DFT results

formula, space group, system, functional, remark, result, measured
LaNi4Cd, "Pmma, no. 51", -, r²SCAN, -, mean atomic volume 15.7 A^3/atom, -
"GaAs doped to 10^17.9 cm⁻³ with zinc, grown at 1000 °C in 10^−1.5 bar of hydrogen with the anion chemical potential a fraction 0.94 of the way from the anion-poor to the anion-rich limit, and subsequently annealed at 425 °C", -, -, our DFT code (r²SCAN), -, log10 of the hole concentration in cm⁻³ 17.81; common logarithm of the compensating charge per cubic centimetre 16.66; log₁₀(solubility/cm⁻³) 20.55; dopant supersaturation -1.27 eV, -
ThTe2, "Immm, no. 71", (011) facet, r²SCAN+rVV10, -, WF 4.82 eV, -
hcp Pb, -, (20-23) facet, r²SCAN, -, WF 3.90 eV, Pb (Fm-3m): work function 4.18 eV
"TiN: the TiN(001) surface with 1 Cl, 1 O and 1 Ti added, structure 81bd7a", -, -, our DFT code (PBEsol), -, energy relative to the starting structure -0.32 eV, -
ThAl4, Imma, -, r²SCAN, -, total magnetic moment per atom 0.00 Bohr magnetons per atom, -
"Mg2Cd2Se3Te on In2PAs at −0.6% strain, cation first, with P–Zn pairs", -, -, GGA-PBEsol, -, magnitude of the barrier strain 2.88 %, -
Hf2RhAu, "P4/nmm, no. 129", (001) facet, RPBE, -, hydrogen adsorption energy calculated with the RPBE functional 0.14 eV; E_ads of CO (RPBE) -0.50 eV; RPBE-calculated ΔE_ads(H) − ΔE_ads(CO) 0.65 eV, -
Ba3Ca2LaSi3, "Pmmn, no. 59", (101) facet, GGA-PBE, -, specific surface energy 0.50 J m⁻², -
Rh2P, Fm-3m, -, r²SCAN+rVV10, -, theoretical band-gap energy 0.00 eV, "band gap 0 eV (C1, a metal, no gap)"
La3Nb2N6, "I4/mmm, no. 139", -, r²SCAN, -, heat of formation -1.56 eV atom⁻¹, -
LaPtP, "P63/mmc, no. 194", -, r²SCAN+rVV10, -, mean atomic volume 21.0 A^3/atom, -
YPd2P2, "I4/mmm, no. 139", -, GGA-PBE, -, total magnetic moment per atom 0.00 Bohr magnetons per atom, -
Li2CaO2, P-3m1, -, DD-r²SCANH, -, theoretical band-gap energy 7.32 eV, -
LiAlS2, P3m1, -, HSE, -, theoretical band-gap energy 2.68 eV, -
Sm3Cu4Si4, "Immm, no. 71", -, r²SCAN, -, mean atomic volume 17.5 A^3/atom, -
Cs2SbF5, "Cmcm, no. 63", -, r²SCAN, -, bulk modulus B 22 GPa, -
"SiO2: α-quartz with 1 F, 1 N and 3 H added, in charge state −1, structure b95be7", -, -, r²SCAN, -, energy relative to the starting structure -0.92 eV, -
BaAl2Si2, "I4/mmm, no. 139", -, GGA-PBEsol, -, heat of formation -0.34 eV atom⁻¹, -
Hf2N2S, "Immm, no. 71", -, r²SCAN+rVV10, -, crystal density 8.42 g cm⁻³; formation energy with respect to competing phases 68 meV atom⁻¹; cohesive energy 7.19 eV atom⁻¹, -
ThOsGe2, "Immm, no. 71", -, r²SCAN, -, mean atomic volume 20.1 A^3/atom, -
"SiC: 4H-SiC with 1 C, 1 O and 1 P added, in charge state −1, structure a7697f", -, -, our DFT code (PBEsol), -, energy relative to the starting structure -5.81 eV, -
tetragonal BaCN2, -, -, r²SCAN, -, crystal density 4.51 g cm⁻³; formation energy with respect to competing phases -444 meV atom⁻¹; cohesive energy 5.75 eV atom⁻¹, "BaCN2 (orthorhombic, Pn21a or Pnma): density 3.11 g/cm³ (single crystal, X-ray density, X-ray diffraction)"
"Si: the Si(001) surface with 1 Cl, 2 F and 1 H added, structure 96e70d", -, -, our DFT code (PBEsol), -, energy relative to the starting structure -1.17 eV, -
TlNi2S2, "I4/mmm, no. 139", -, r²SCAN, -, total magnetic moment per atom 0.00 Bohr magnetons per atom, -
10^20.15 cm⁻³ Ga-doped Ge after growth at 600 °C in 10^−1 bar of hydrogen followed by an anneal at 300 °C, -, -, VASP (PBEsol with hybrid band edges), "in holes, at the solubility limit", base-10 logarithm of the doping limit per cm³ 20.39, -
CsSr4Ge5, "Cmcm, no. 63", -, GGA-PBE, -, crystal density 4.41 g cm⁻³; formation energy with respect to competing phases 30 meV atom⁻¹; cohesive energy 3.10 eV atom⁻¹; N(EF) 0.36 per eV per atom, -
Tl2PtI6, "P21/c, no. 14", -, r²SCAN+rVV10, -, crystal density 7.00 g cm⁻³; formation energy with respect to competing phases -40 meV atom⁻¹; cohesive energy 2.63 eV atom⁻¹, -
Na2TlCuO2, "I4/mmm, no. 139", (112) facet, "HSE06, with the vacuum from r²SCAN+rVV10", -, HSE06 ionization potential 3.23 eV; EA (HSE06) 2.49 eV, -
UCoSb2, "C2/m, no. 12", -, r²SCAN, -, mean atomic volume 23.0 A^3/atom, -
anion-first junction between Ga3InPAs3 and underlying Ga2AsSb held at −1% strain, -, -, GGA-PBEsol, -, magnitude of the barrier strain 2.01 %, -
CsRh2P2, "I4/mmm, no. 139", -, r²SCAN, -, heat of formation -0.87 eV atom⁻¹, -